Within HSE06, interstitial O near the interface of amorphous Al2O3 on amorphous InGaZn4O7 (5.4 Å into the amorphous Al2O3 from interface 2, bonded to 1 O at charge +2, bonded to 4 Al at charge -2) (remark: one site in one model; one charge is only metastable; the glass itself may hold the carrier; the defect moves or rebonds away from this site; its depth differs with its charge; this method missed its lab check) is found to have an E_t − E_v (0/-1), a-InGaZn₄O₇ of 2.71 eV, an E_CBM(a-InGaZn₄O₇) − ε(0/-1) of -0.24 eV, an E_t − E_v (0/-1), a-Al₂O₃ of 2.51 eV and an E_CBM(a-Al₂O₃) − ε(0/-1) of 2.93 eV.